Formula	Space group	Case	Method	Remark	Hall carrier density at 295 K from the absolute value of the average Hall coefficient [×10²² cm⁻³]	295 K Hall mobility per nm of MFP [cm²/Vs]
Y4RuCd	F-43m	r2SCAN structure	HSE06 + Boltzmann transport with a constant mean free path	the same calculation in r2SCAN missed its lab check	5.02	0.168
Ca6Cu2Sn7	C2/m	r2SCAN structure, axes b < c < a	r2SCAN + Boltzmann transport with a constant mean free path	this method missed its lab check; so anisotropic that a polycrystal's value can lie far from the mean	0.528	3.99
ZrAl3-type Pd3Tl	I4/mmm	r2SCAN structure	HSE06 + Boltzmann transport with a constant mean free path	the same calculation in r2SCAN missed its lab check	0.474	3.72
Hf2CuSi4	Cmcm	r2SCAN structure, axes c < a < b	HSE06 + Boltzmann transport with a constant mean free path	the same calculation in r2SCAN missed its lab check; so anisotropic that a polycrystal's value can lie far from the mean	1.01	2.68
YPtSn	Pnma	r2SCAN structure, axes b < a < c	r2SCAN + SOC + Boltzmann transport with a constant mean free path	the same calculation in r2SCAN missed its lab check; so anisotropic that a polycrystal's value can lie far from the mean	2.61	1.19
LuCuSb2	P4/nmm	r2SCAN structure	r2SCAN + SOC + Boltzmann transport with a constant mean free path	the same calculation in r2SCAN missed its lab check; the mean Hall coefficient's sign depends on the scattering that is assumed; so anisotropic that a polycrystal's value can lie far from the mean	2.92	1.08
shandite-type Ni3Sn2S2	R-3m	r2SCAN structure	r2SCAN + Boltzmann transport with a constant mean free path	this method missed its lab check; the bands' parts of the mean Hall coefficient nearly cancel, so unequal scattering could change even its sign	2.58	1.24
LuCoC2	Amm2	r2SCAN structure, axes a < b < c	r2SCAN + Boltzmann transport with a constant mean free path	this method missed its lab check; the bands' parts of the mean Hall coefficient nearly cancel, so unequal scattering could change even its sign; so anisotropic that a polycrystal's value can lie far from the mean	6.29	0.470